Computed values

At the PBE+D3(BJ) level, SrH4O3 (space group Pmc21) (+1.6% biaxial strain in the (100) plane, other dimensions held) shows a calculated band gap of 4.39 eV. According to PET-OMat-S (machine-learned potential), ferroelectric orthorhombic hafnium oxide (+2.4% uniaxial strain along [100]) has a lowest optical phonon at the zone centre (negative if imaginary) of 111.5 cm⁻¹. At the MACE-MPA-0 (machine-learned potential) level, NbO₆RuSr₂ (space group I4/m) (+0.8% biaxial strain in the (001) plane) shows a volume of 13.2 Å³ per atom. According to DFT-PBEsol, SSeTeZn₃ (space group P3m1) has an elastic Debye temperature of 270.2 K. According to rVV10, ordered Hf₀.₅Zr₀.₅O₂ (space group Pc) (at 12 GPa) has a calculated smallest direct gap of 4.360 eV. According to GFN1-xTB (tight binding), ordered Sn₀.₁Si₀.₄Ge₀.₅ (space group Cm) (+1.6% uniaxial strain along [001]) has an energy relative to the unstrained cell of 2.101 meV/atom and a uniaxial stress, positive in tension of 1.758 GPa. At the MS2 level, ZnSiN2 (space group R3m) (at 5 GPa) shows a mean electron effective mass of 0.24 electron masses. At the DFT-r2SCAN level, C₂SiTi (space group P3m1) shows a lowest optical phonon at the zone centre (negative if imaginary) of 95.83 cm⁻¹.